Calculated properties

We ran DFT (r2SCAN) on MnPd3Al2 (space group P4/mmm) and found that its average QTAIM atomic volume of Mn is 12.1 Å3, its average QTAIM atomic volume of Pd is 20.8 Å3 and its average QTAIM atomic volume of Al is 6.3 Å3. We ran r2SCAN+rVV10 on Zr3Se4 (space group P6_3/m) and found that its average QTAIM atomic volume of Zr is 14.6 Å3 and its average QTAIM atomic volume of Se is 30.0 Å3. We ran DFT (r2SCAN) on Ca2Ir (space group I4/mcm) and found that its average QTAIM atomic volume of Ca is 16.7 Å3 and its average QTAIM atomic volume of Ir is 42.0 Å3. When ordered YTe0.25Se0.75 (space group Pm-3m) is calculated with r2SCAN+rVV10, the average QTAIM atomic volume of Y is 16.5 Å3, the average QTAIM atomic volume of Te is 37.0 Å3 and the average QTAIM atomic volume of Se is 32.5 Å3. We ran DFT (r2SCAN) on Hf3Ti4As4 (space group Immm) and found that its average QTAIM atomic volume of Hf is 16.6 Å3, its average QTAIM atomic volume of Ti is 12.4 Å3 and its average QTAIM atomic volume of As is 23.2 Å3. We ran DFT (r2SCAN) on Y6Ag5Al (space group Cmmm) and found that its average QTAIM atomic volume of Y is 17.3 Å3, its average QTAIM atomic volume of Ag is 30.4 Å3 and its average QTAIM atomic volume of Al is 30.6 Å3. When GdTiGe (space group I4/mmm) is calculated with DFT (r2SCAN), the average QTAIM atomic volume of Gd is 20.3 Å3, the average QTAIM atomic volume of Ti is 14.8 Å3 and the average QTAIM atomic volume of Ge is 29.4 Å3. When BaBe(PO4)F (space group Cc) is calculated with DFT (r2SCAN), the average QTAIM atomic volume of Ba is 23.8 Å3, the average QTAIM atomic volume of Be is 1.3 Å3, the average QTAIM atomic volume of P is 2.7 Å3, the average QTAIM atomic volume of O is 14.5 Å3 and the average QTAIM atomic volume of F is 13.8 Å3. We ran DFT (r2SCAN) on Ni6Cu5Sn (space group Cmmm) and found that its average QTAIM atomic volume of Ni is 11.4 Å3, its average QTAIM atomic volume of Cu is 11.0 Å3 and its average QTAIM atomic volume of Sn is 14.8 Å3. We ran r2SCAN+rVV10 on Ba2Pd2As (space group C2/m) and found that its average QTAIM atomic volume of Ba is 28.7 Å3, its average QTAIM atomic volume of Pd is 28.5 Å3 and its average QTAIM atomic volume of As is 26.9 Å3. We ran r2SCAN+rVV10 on Re4O9Cl8 (space group P-1) and found that its average QTAIM atomic volume of Re is 11.6 Å3, its average QTAIM atomic volume of O is 16.3 Å3 and its average QTAIM atomic volume of Cl is 29.7 Å3. When Ti2Ni2Ga (space group P4/mbm) is calculated with DFT (r2SCAN), the average QTAIM atomic volume of Ti is 9.9 Å3, the average QTAIM atomic volume of Ni is 15.6 Å3 and the average QTAIM atomic volume of Ga is 17.3 Å3. We ran DFT (r2SCAN) on Hf2ZrPd4P4 (space group Pm) and found that its average QTAIM atomic volume of Hf is 13.1 Å3, its average QTAIM atomic volume of Zr is 13.0 Å3, its average QTAIM atomic volume of Pd is 17.3 Å3 and its average QTAIM atomic volume of P is 18.7 Å3. When SnSb (space group I4mm) is calculated with r2SCAN+rVV10, the average QTAIM atomic volume of Sn is 26.8 Å3 and the average QTAIM atomic volume of Sb is 32.8 Å3. We ran DFT (r2SCAN) on FeAl2 (space group Cmcm) and found that its average QTAIM atomic volume of Fe is 20.8 Å3 and its average QTAIM atomic volume of Al is 9.5 Å3. When ScTaCo4 (space group F-43m) is calculated with DFT (r2SCAN), the average QTAIM atomic volume of Sc is 9.8 Å3, the average QTAIM atomic volume of Ta is 15.8 Å3 and the average QTAIM atomic volume of Co is 13.3 Å3. When Ca6Zn16N (space group Im-3m) is calculated with DFT (r2SCAN), the average QTAIM atomic volume of Ca is 13.7 Å3, the average QTAIM atomic volume of Zn is 19.2 Å3 and the average QTAIM atomic volume of N is 19.3 Å3. When Ta2Rh9Cu (space group P4/mmm) is calculated with DFT (r2SCAN), the average QTAIM atomic volume of Ta is 11.9 Å3, the average QTAIM atomic volume of Rh is 14.9 Å3 and the average QTAIM atomic volume of Cu is 10.8 Å3. We ran r2SCAN+rVV10 on KAuS2 (space group P4/mbm) and found that its average QTAIM atomic volume of K is 19.7 Å3, its average QTAIM atomic volume of Au is 22.5 Å3 and its average QTAIM atomic volume of S is 26.9 Å3. When La2PdGa2 (space group C2/m) is calculated with DFT (r2SCAN), the average QTAIM atomic volume of La is 24.6 Å3, the average QTAIM atomic volume of Pd is 25.3 Å3 and the average QTAIM atomic volume of Ga is 25.4 Å3. We ran DFT (r2SCAN) on Ta2ZnC (space group P6_3/mmc) and found that its average QTAIM atomic volume of Ta is 14.1 Å3, its average QTAIM atomic volume of Zn is 17.7 Å3 and its average QTAIM atomic volume of C is 11.0 Å3. We ran DFT (r2SCAN) on CaAuInGa (space group Cmc2_1) and found that its average QTAIM atomic volume of Ca is 14.1 Å3, its average QTAIM atomic volume of Au is 27.7 Å3, its average QTAIM atomic volume of In is 24.5 Å3 and its average QTAIM atomic volume of Ga is 20.1 Å3. We ran DFT (r2SCAN) on EuAgScS3 (space group C2/m) and found that its average QTAIM atomic volume of Ag is 19.1 Å3, its average QTAIM atomic volume of Eu is 19.5 Å3, its average QTAIM atomic volume of Sc is 10.5 Å3 and its average QTAIM atomic volume of S is 25.9 Å3. When LaYAl6 (space group R3m) is calculated with DFT (r2SCAN), the average QTAIM atomic volume of La is 22.9 Å3, the average QTAIM atomic volume of Y is 16.8 Å3 and the average QTAIM atomic volume of Al is 21.1 Å3. We ran DFT (r2SCAN) on Ba2AgAu (space group Amm2) and found that its average QTAIM atomic volume of Ba is 32.0 Å3, its average QTAIM atomic volume of Ag is 36.2 Å3 and its average QTAIM atomic volume of Au is 39.4 Å3. When Mg8IrAg2 (space group C2/m) is calculated with DFT (r2SCAN), the average QTAIM atomic volume of Mg is 7.6 Å3, the average QTAIM atomic volume of Ir is 59.6 Å3 and the average QTAIM atomic volume of Ag is 46.0 Å3. We ran DFT (r2SCAN) on BaMgRhIn3 (space group Pmma) and found that its average QTAIM atomic volume of Ba is 28.6 Å3, its average QTAIM atomic volume of Mg is 7.0 Å3, its average QTAIM atomic volume of Rh is 27.0 Å3 and its average QTAIM atomic volume of In is 29.5 Å3. When LaY2Cu6 (space group P6/mmm) is calculated with DFT (r2SCAN), the average QTAIM atomic volume of La is 21.5 Å3, the average QTAIM atomic volume of Y is 16.1 Å3 and the average QTAIM atomic volume of Cu is 19.5 Å3. When La2NiZn3Ga4 (space group P-4m2) is calculated with DFT (r2SCAN), the average QTAIM atomic volume of La is 22.5 Å3, the average QTAIM atomic volume of Ni is 16.7 Å3, the average QTAIM atomic volume of Zn is 17.2 Å3 and the average QTAIM atomic volume of Ga is 19.1 Å3. When Cu3Co9O16 (space group C222) is calculated with r2SCAN+U, the average QTAIM atomic volume of Cu is 10.4 Å3, the average QTAIM atomic volume of Co is 7.5 Å3 and the average QTAIM atomic volume of O is 10.1 Å3. We ran DFT (r2SCAN) on Sc2ZrIn3 (space group P4/mmm) and found that its average QTAIM atomic volume of Sc is 13.8 Å3, its average QTAIM atomic volume of Zr is 18.6 Å3 and its average QTAIM atomic volume of In is 28.8 Å3. We ran DFT (r2SCAN) on Mg8PtSi2 (space group C2/m) and found that its average QTAIM atomic volume of Mg is 7.6 Å3, its average QTAIM atomic volume of Pt is 57.5 Å3 and its average QTAIM atomic volume of Si is 46.9 Å3.